Simulation summary

orthorhombic dysprosium chromite by r2SCAN+U → mass per unit volume 7.99 g cm⁻³, formation energy with respect to competing phases -68 meV atom⁻¹; vs observed: density = 7850 kg/m³
cubic scandium nickel germanide (ScNi₂Ge) (Fm3̄m) by DFT (r2SCAN) → mass per unit volume 7.33 g cm⁻³, formation energy with respect to competing phases 119 meV atom⁻¹, cohesive energy per atom 4.85 eV atom⁻¹, DOS at the Fermi level 0.54 per eV per atom